crystal & case & functional & remark & result \\
\hline
Si dangling bond (Ge, O, Si back bonds) near the interface in HfO$_2$/SiO$_2$/Si$_{0.75}$Ge$_{0.25}$(001) strained to match Si & 0.6 Å into the Si0.75Ge0.25 from interface 1, the upper (001) face of Si0.75Ge0.25 against SiO2 & r2SCAN & one site in one model; the same calculation in HSE06 failed its lab check on Si and SiC & ε(+1/0) − E$_{VBM}$, Si$_{0.75}$Ge$_{0.25}$ 0.00 eV \\
SiO$_2$ on pseudomorphic Si$_{0.75}$Ge$_{0.25}$(110) with the in-plane lattice constant of Si & Si dangling bond (backed by three Si, a centre of the Pb family) near the interface, 0.8 Å into the Si0.75Ge0.25 from interface 2 & HISS & one site in one model; one charge is only metastable; the same calculation in HSE06 failed its lab check on Si and SiC & ε(0/-1) − E$_{VBM}$, Si$_{0.75}$Ge$_{0.25}$ 1.17 eV \\
a Si vacancy near the interface of pseudomorphic Si0.75Ge0.25 on Si(001) & 2.0 Å into the Si from interface 1, at a site bonded to 4 Si & TASK & one site in one model; one charge is only metastable; a nearby site is lower; a lower state of another sort isn't counted; the same calculation in HSE06 missed its lab check & ε(+2/+1) − E$_{VBM}$, Si$_{0.75}$Ge$_{0.25}$ -0.34 eV; ε(+1/0) − E$_{VBM}$, Si$_{0.75}$Ge$_{0.25}$ -0.29 eV \\